First-principles data

The band of the O-H stretch of weakly hydrogen-bonded OH bonded to two Hf (the lower in wavenumber of 2 such; one mode per cell) at the reacting site after the step O-H* + HfCl4 → O-HfCl3* + HCl on a-HfO2 surface at a coverage of 6.7 OH/nm² (cell area 1.2 nm²) was studied in rev-vdW-DF2 (remark: such values missed their lab check in r2SCAN+rVV10; one small patch, and a learned potential made the glass; the product may have lower forms), where its harmonic wavenumber equals 3535 cm-1.

The recoil ejection of MgF from the surface of MgO(100) after 8.5 per nm² O-to-2 F replacements on the bare surface (kick along the outward normal to the group MgF as a whole with ligands that it shared with its neighbours, which has 3 Mg-F, 1 Mg-O and 1 F-Mg bonds to the surface and whose Mg is outermost, 1.41 nm² cell at 0 K) was studied in RPBE on r2SCAN geometries (remark: not checked against measurements), where its frozen-atom removal energy (to take neutral MgF far away with every atom frozen) equals 8.58 eV.

initially bare GaN(10-10), after replacing 2 N by 3 O at 6.1 places per nm² (0.99 nm² surface cell) was studied in HSE06//r2SCAN+rVV10, where its highest occupied level of the slab's upper half (relative to vacuum) equals -8.86 eV and its lowest unoccupied level of the slab's upper half (relative to vacuum) equals -4.70 eV.

Decohesion at a (01-12) layer of interstitial hydrogen atoms in aluminium oxide (space group R-3c) (corundum structure, 4.1 H/nm² (1 per primitive surface cell), charge-neutral cell, cleaved between atomic planes spaced 1.35 Å apart, both surfaces O-terminated) was studied in r²SCAN, where its rigid separation energy (at a rigid opening of 2.2 Å) equals 3.991 J/m² and its rigid separation energy (rigidly separated, far apart) equals 4.196 J/m².